Computed values

DFT-HSE06 predicts that La2Ti4O11 (10-1) in C2/c (O termination above O and La, from the bulk band edges) has an electron affinity of 3.0 eV.

DFT-r2SCAN gives Cs2LiVO4 (041) in Cmc21 (Cs termination above CsO, O and V, from the bulk band edges) an electron affinity of -0.2 eV.

DFT-r2SCAN predicts that aluminum vanadate (001) in P-1 (3 O termination above Al, from the bulk band edges) has an electron affinity of 4.6 eV.

DFT-HSE06 predicts that CdZn4O5 (100) in I-4m2 (CdZn4O5 termination above CdZn4O5, from the bulk band edges) has an electron affinity of 4.8 eV.

DFT-HSE06 predicts that the (01-12) surface of LiSr3SbO6 in R-3c (ending in half a plane of LiSr over O, from the bulk band edges) has an electron affinity of -0.7 eV.

r2SCAN+rVV10 predicts that CuGaGeTe4 (100) in I-4 (2 Te termination above CuGaGe, from the bulk band edges) has an electron affinity of 4.2 eV.

DFT-HSE06 predicts that K2(OH)Br (012) in P21/m (KHBr termination above O, from the bulk band edges) has an electron affinity of 0.9 eV.

DFT-r2SCAN gives the (110) surface plane of kiddcreekite (Cu6SnWS8) (a half layer of Cu4S4 termination above Cu2SnWS4, from the bulk band edges) an electron affinity of 4.3 eV.

DFT-r2SCAN gives ZrCuSiAs-type LaZnAsO (102) in P4/nmm (ZnO termination above As, from the bulk band edges) an electron affinity of 3.0 eV.

DFT-HSE06 predicts that the (100) surface of Ga2S3 in Imm2 (ending in Ga2S3 over Ga2S3, from the bulk band edges) has an electron affinity of 4.0 eV.

r2SCAN+U+rVV10 predicts that CoCl2·H2O (010) in Pna21 (H termination above O, from the bulk band edges) has an electron affinity of 3.6 eV.

DFT-HSE06 predicts that tetradymite-type Bi2TeSe2 (0001) (Se termination above Bi, from the bulk band edges) has an electron affinity of 4.8 eV.

DFT-r2SCAN predicts that the (101) surface of ScIn(AsO4)2 in I-4m2 (ending in Sc over 2 O, from the bulk band edges) has an electron affinity of 3.4 eV.

DFT-r2SCAN gives erbium hydroxide (11-20) in P63/m (2 H termination above O and O, from the bulk band edges) (remark: 4f levels left out) an electron affinity of 1.4 eV.

DFT-r2SCAN gives rhombohedral yttrium oxyfluoride (0001) in R-3m (F termination above Y, from the bulk band edges) an electron affinity of 1.3 eV.

r2SCAN+U gives BaNi2(AsO4)2 (01-12) in R-3 (O termination above Ni, from the bulk band edges) an electron affinity of 3.2 eV.